DFT results

Task: estimate the hybrid DFT (HSE06) result for Ta(Mo) in rhombohedral MoS2.
Answer: trap level E_t − E_v (0/1-) 0.08 eV and trap depth E_c − E_t (0/1-) 1.20 eV